Calculated properties

At the r2SCAN on HSE06 geometries level, the complex formed by a N-on-O substitution and a Ga-on-Hf substitution in ordered Hf0.5Zr0.5O2 in Pc, #7 (polar orthorhombic phase, Hf and Zr in alternate (001) planes, charge -1, spin 1/2, on the O site with 2 Hf and 1 Zr at a mean 2.11 Å, about C1 symmetry, nucleus: O with 2 Hf at 2.03 to 2.16 Å and 1 Zr at 2.16 Å, 2.68 Å from the atom with the most spin) (remark: this charge is never the stable one) shows a quadrupole coupling eQVzz/h of ¹⁷O of 1.45 MHz and a net spin on the atom (in its Voronoi cell) of 0.049 electrons. At the RPBE on r2SCAN geometries level, vacancy-mediated Zr diffusion in hexagonal NbN (niobium nitride) in P-6m2, #187 (on Nb's site, paired with a vacancy of Nb) (remark: not checked against measurements; activation energies built on it missed their lab check) shows a migration barrier (within the (001) plane) of 2.96 eV, a upper bound on the migration barrier (in all three dimensions) of 3.10 eV and a top of the highest hop in which the guest moves (above the lowest guest-vacancy pair) of 2.33 eV. According to PBEsol, polar orthorhombic (Pca21) HfO2 with Mg on 3.12% of the cation sites, compensating vacancies on 1.56% of the O sites and uncompensated vacancies on 3.12% of the O sites (stress-free, one quasi-random Hf31MgO61 cell) (remark: not checked against measurements) has a lattice constant a of 5.219 Å, a lattice constant b of 5.010 Å and a lattice constant c of 5.038 Å. According to r²SCAN, the complex formed by a N vacancy and a Ti-on-Si substitution in β-silicon nitride (in its lowest form at each charge) (remark: not checked against measurements) has a relaxation volume (charge 0) of 1.7 Å³. According to r²SCAN, a Ga dangling bond with three N back-bonds plus an added Cl atom near the interface between SiO2 and the polar faces of Al0.25Ga0.75N (0.6 Å into the Al0.25Ga0.75N from interface 1, the metal face, (0001), of Al0.25Ga0.75N against SiO2) (remark: one site in one model; the site was built around H, so may be tight; a lower structure may be missing; the passivant doesn't stay bonded at the defect; the defect moves or rebonds away from this site; not checked against measurements) has a passivation reaction energy (negative if exothermic) exchanging atoms with Cl2 molecules (Fermi level at mid-gap of Al0.25Ga0.75N) of -1.61 eV and a passivation reaction energy (negative if exothermic) from HCl, releasing 1/2 H2 (Fermi level at mid-gap of Al0.25Ga0.75N) of -0.64 eV. At the RPBE on r2SCAN geometries level, vacancy-mediated Ir diffusion in trigonal Ta2C (tantalum hemicarbide) in P-3m1, #164 (on Ta's site, paired with a vacancy of Ta) (remark: not checked against measurements; the host rearranges differently round the pair and the lone vacancy) shows a solute-vacancy binding energy (positive if they attract) of 0.69 eV. According to transition-state theory with Eckart tunneling on PW6B95-D3(BJ)//ωB97X-D3(BJ), the gas-phase reaction Mo((CH3)3CN)2(N(CH3)2)2 + SiH3OH → Mo((CH3)3CN)2(N(CH3)2)(OSiH3) + HN(CH3)2 (second reactant: a molecular model of a lone silanol, in its smallest model; surface modeled: silica) (remark: not checked against measurements; overstated, as the saddle lies below the reactants) has a log10 of the rate constant in cm³ molecule⁻¹ s⁻¹ (100 °C, high-pressure limit) of -15.1, a log10 of the rate constant in cm³ molecule⁻¹ s⁻¹ (200 °C, high-pressure limit) of -15.4, a log10 of the rate constant in cm³ molecule⁻¹ s⁻¹ (300 °C, high-pressure limit) of -15.5 and a log10 of the rate constant in cm³ molecule⁻¹ s⁻¹ (400 °C, high-pressure limit) of -15.5. At the r2SCAN+rVV10 level, the reaction SiH3Cl(g) → SiH3* + Cl* (dissociative adsorption; SiH3 goes to the Ge rest atom and Cl to the Ge adatom) at an adatom and the nearest rest atom (bare Ge and bare Ge) on clean Ge(111)-2×2 with adatoms (1.66 nm² cell) shows a length of the new Si-Ge bond in the product of 2.38 Å and a length of the new Cl-Ge bond in the product of 2.20 Å. According to PBEsol ΔSCF on r2SCAN geometries, the complex formed by the H interstitial and a N-on-P substitution in zincblende gallium phosphide (charge +1, atom: N with 1 H at 1.03 Å and 3 Ga at 2.06 Å, part of the defect) (remark: such values missed their lab check; one k-point can split like atoms by about 0.3 eV) has a core-level N 1s binding-energy shift (relative to N on P's site at charge 0) of 0.78 eV. According to r2SCAN+rVV10, the band of the Si-O stretch of O bonded to three Al and Si (mixed with the symmetric Al-O stretch of O bonded to three Al and Si; one mode per cell) at the reacting site after the step SiMe2(NMe2)2 → SiMe2(NMe2)* + NMe2* on bare α-Al2O3(0001) slab (1.4 nm² cell) (remark: such values missed their lab check in r2SCAN+rVV10; other bonds also changed, which the equation doesn't show; the product may have lower forms) has a harmonic wavenumber of 791 cm-1. At the r2SCAN+rVV10 level, the reaction O-H* + O-Hf(NEtMe)3* → (O)2Hf(NEtMe)2* + HNEtMe (later ligand exchange; following O-H* + Hf(NEtMe)4 → O-Hf(NEtMe)3* + HNEtMe; the grafted Hf is bonded to one O and one OH of the surface) on amorphous Ta2O5 with 4.7 OH per nm² (1.27 nm² cell) (remark: may be largely strain; one patch of a glass that a learned potential made) shows a length of the new Hf-O bond in the product of 2.05 Å. According to HSE06-D3(BJ) on r2SCAN+rVV10 geometries, parallel bilayer GaS sliding from the AbbA BccB to the AbbA CaaC configuration (under a vertical pressure of 1 GPa, sites lettered from the bottom, anions in capitals) (remark: not checked against measurements) has a change in the electrostatic potential step (vacuum above minus below) of 22.5 mV and a switchable 2D polarization (half the magnitude of the change in the vertical dipole per area) of 0.100 pC/m. According to r²SCAN, C on O's site next to La on Zr's site in monoclinic ZrO2 in P21/c (in its lowest form at each charge) (remark: not checked against measurements) has a transition level above valence band (0/-1) of 2.53 eV, a pressure coefficient of the transition level's height above the valence band (0/-1) of -9 meV/GPa and a pressure coefficient of the transition level's depth below the conduction band (0/-1) of 10 meV/GPa. At the harmonic transition-state theory on optB88-vdW//rev-vdW-DF2 level, H loss from SiH4* to give SiH3* and H* on the Si-terminated (10-12) facet of NbSi2 already carrying 16.9 Nb adatoms per nm² (1.53 nm² cell) (remark: the same calculation in rev-vdW-DF2 missed its lab check on clean surfaces' barriers; the surface itself rearranges; counts from the reactant's rearranged layer; the layer is metastable) shows a log10 of the reaction probability per collision from the gas (300 °C) of 0.0. According to r2SCAN ΔSCF on r2SCAN+rVV10 geometries, a Zr atom (bonded to 4 N, and to O of the surface) of intact adsorbed Zr(NMe2)4 on 4H-SiC(0001) surface whose top silicon atoms each carry one chemisorbed OH (coverage 1.02 per nm²) (remark: not checked against measurements; an idealized termination; at best metastable, as a reacted form is lower; less sure for a transition metal in a compound) has a core-level Zr 3d5/2 binding-energy shift (relative to Zr bonded to 4 N in gaseous Zr(NMe2)4) of 0.13 eV, an initial-state part of the Zr 3d5/2 shift (relative to Zr bonded to 4 N in gaseous Zr(NMe2)4) of 1.11 eV and a final-state (screening) part of the Zr 3d5/2 shift (relative to Zr bonded to 4 N in gaseous Zr(NMe2)4) of -0.98 eV. At the PBEsol level, cubic CdTe (cadmium telluride) in F-43m, #216 (in tension along [210], other stresses relaxed) (remark: not checked against measurements) shows an engineering tensile strain at the peak stress of 22.5 %. According to transition-state theory with Eckart tunneling on ωB97M-V//ωB97X-D3(BJ), the metathesis reaction BCl(CH2CH3)2 + Zn(C2H5)2 → B(CH2CH3)3 + Zn(C2H5)Cl in the gas phase (remark: not checked against measurements; overstated, as the saddle lies below the reactants) has a log10 of the rate constant in cm³ molecule⁻¹ s⁻¹ (100 °C, high-pressure limit) of -17.2, a log10 of the rate constant in cm³ molecule⁻¹ s⁻¹ (200 °C, high-pressure limit) of -17.0, a log10 of the rate constant in cm³ molecule⁻¹ s⁻¹ (300 °C, high-pressure limit) of -16.8 and a log10 of the rate constant in cm³ molecule⁻¹ s⁻¹ (400 °C, high-pressure limit) of -16.7. According to r2SCAN+rVV10, the reaction Hf-O + NH3 → Hf-NH2 + H-O of one molecule with one Hf-O bond in amorphous HfAl2O5 (at one 2 Å bond picked as typical, with the attacked Hf bonded to 7 O, and the leaving O to 1 Al and 2 Hf at angles of 103° and 121° to the bond, at the transition state) (remark: a learned potential made the glass; other bonds change too; the attacked bond doesn't fully break) has an imaginary wavenumber with the rest of the glass held still of 877 cm-1, a distance from the attacked Hf to the leaving O of 2.12 Å, a distance from the attacked Hf to the molecule's N of 2.41 Å, a distance from the molecule's N to the transferred H of 1.30 Å and a distance from the leaving O to the transferred H of 1.21 Å. At the r2SCAN with semicore states level, an In atom (bonded to 5 O at 2.08 to 2.26 Å) in amorphous In-Zn-O with In:Zn = 2:1 (defect-free, quenched sample 4) (remark: such values missed their lab check, which had only other elements; a learned potential made the glass) shows a quadrupole coupling C_Q of ¹¹⁵In of 186 MHz. At the LAK on r2SCAN geometries level, an H atom (of a hydroxyl; nearest O at 0.969 and 2.19 Å; its O has Ga at 2.24 Å (which has 6 O), In at 2.26 Å (5 O), In at 2.28 Å (6 O)) at interstitial H (charge -1; as a hydroxyl; nearest metals Ga at 2.4 Å, In at 2.6 Å, In at 2.7 Å, In at 2.8 Å and In at 2.9 Å) in amorphous In-Ga-O with In:Ga = 3:1 (remark: such values missed their lab check, which had only other elements; a learned potential made the glass; metals trap two of the electrons, and in HSE06 such forms are almost never as stable as charge +1; includes a lasting rearrangement of the glass) shows a quadrupole coupling C_Q of ²H of 0.285 MHz and a field-gradient asymmetry η of 0.03. According to HISS, Zn on Al's site near the interface of amorphous Al2O3 on amorphous In3GaZn2O8 (1.2 Å into the amorphous Al2O3 from interface 2, at a site bonded to 4 O) (remark: one site in one model; involves a charge at which the stack's own anions bond to each other; the same calculation in HSE06 missed its lab check) has an effective correlation energy U (charge 0) of -0.36 eV. At the ωB97X-D3(BJ) level, the gas-phase protolysis RuCl4 + HCOOH → Ru(HCOO)Cl3 + HCl shows a H-Cl distance (new bond in the second product) of 1.28 Å and a H-Cl Mayer bond order (new bond in the second product) of 0.99. According to HSE06 on r2SCAN geometries, an O atom (bonded to 1 In and 3 Zn; 2.58 Å from the defect) at an O vacancy (charge 0; the missing O was bonded to 4 Zn; nearest metals Zn at 1.4 Å, Zn at 1.6 Å, Zn at 1.7 Å, Zn at 2.3 Å and Zn at 3.1 Å) in amorphous In-Zn-O with In:Zn = 1:2 (remark: such values missed their lab check; a learned potential made the glass) has a quadrupole coupling C_Q of ¹⁷O of -4.17 MHz. According to HSE06 on r2SCAN+rVV10 geometries, monoclinic (P21/c) HfO2 with Al on 6.25% of the cation sites and Nb on 6.25% of the cation sites (clamped to the polar phase's (001) plane at 0% biaxial strain, in its own lowest orientation, one quasi-random Hf28Al2Nb2O64 cell) (remark: not checked against measurements) has an energy relative to the polar Pca21 film of -46.5 meV per formula unit. At the TASK on r2SCAN+rVV10 geometries level, a shorted capacitor of wurtzite Al0.67Sc0.33N (0001) between Ti-ended TiN(111) electrodes (8 cation planes thick, ordered alloy with zigzag chains of the rarer cation, rock-salt TiN strained to fit the film, abrupt single-domain model, with Nb in place of the metal of the electrode's first plane at its top interface) (remark: not checked against measurements; the electrode is strained by up to 5.6%) shows a difference between the polarities in the two interfaces' mean electron barrier (polarized up minus down) of -0.11 eV. At the r²SCAN level, the complex formed by the H interstitial and an In-on-Hf substitution in monoclinic hafnia (net spin 0 μB at charge 0 and 1 μB at charge -1) (remark: one charge is never the lowest (negative U); one charge would lose its carrier to a band; the host also self-traps holes; such energies were too low in their lab check) shows a vertical emission energy if radiative (hole capture at charge -1) of 3.92 eV. According to r²SCAN, an Be atom inserted into amorphous Ru70Ta30 (relaxed from the largest voids, mean over sites) (remark: not checked against measurements; a learned potential made the glass) has a solution energy (against bulk Be) of -0.54 eV. According to LAK on r2SCAN geometries, an O atom (bonded to 4 In; 3.63 Å from the defect) at an O vacancy (charge +2; the missing O was bonded to 3 In; nearest metals In at 2.0 Å, In at 2.1 Å, In at 2.2 Å, In at 3.4 Å and In at 3.6 Å) in amorphous In2O3 (remark: such values missed their lab check; a learned potential made the glass) has a quadrupole coupling C_Q of ¹⁷O of -1.39 MHz. At the HSE06 level, the complex formed by a S-on-As substitution and an O-on-As substitution in zincblende gallium arsenide in F-43m, #216 (charge +1, spin 1/2, about Cs symmetry, nucleus: As with 4 Ga at 2.44 to 2.48 Å, 2.48 Å from the atom with the most spin, mean of 2 alike) (remark: this charge is never the stable one; the isotropic part lacks core polarization; in a test radical the isotropic part was over 25% off the all-electron value) shows an isotropic ⁷⁵As hyperfine coupling a of 120 MHz and an axial ⁷⁵As hyperfine coupling b (A∥ = a + 2b) of 28.9 MHz. At the binary-encounter-Bethe (BEB) theory on G0W0 levels//ωB97X-D3(BJ) level, gaseous Mg(EtCp)F (name: (ethylcyclopentadienyl)fluoromagnesium) (remark: not checked against measurements) shows an electron-impact ionization rate coefficient (Maxwellian electrons, kT = 2 eV) of 6e-16 m³/s, an electron-impact ionization rate coefficient (Maxwellian electrons, kT = 3 eV) of 4.4e-15 m³/s, an electron-impact ionization rate coefficient (Maxwellian electrons, kT = 5 eV) of 2.8e-14 m³/s and an electron-impact ionization rate coefficient (Maxwellian electrons, kT = 10 eV) of 1.4e-13 m³/s. According to PBEsol ΔSCF on r2SCAN+rVV10 geometries, a C atom (in C4H10BO2; bonded to 3 H and C; one of 2 alike) of the adsorbed product of the step O-H* + B(OEt)3 → O-B(OEt)2* + EtOH on α-cristobalite SiO2(101) with 4.9 Q³ silanols/nm² (coverage 0.61 per nm²) (remark: its lab check passed, but had no case like this; the product may have lower forms) has a core-level C 1s binding energy (from the vacuum level of the adsorbate-free surface, calibrated to one measured line) of 290.28 eV. At the optB88-vdW//rev-vdW-DF2 level, the reaction Ru(Me-amd)2(CO)2* → Ru(Me-amd)2(CO)* + CO* on Al-terminated RuAl(100) precovered with 1.9 Me-amd per nm² (1.61 nm² cell, Me-amd: N,N'-dimethylacetamidinate) (remark: the same calculation in rev-vdW-DF2 missed its lab check on clean surfaces' barriers; any barrier to entering the layer is left out; DFT didn't follow the whole path) shows an energy of the transition state relative to the gas-phase reactant of -1.46 eV.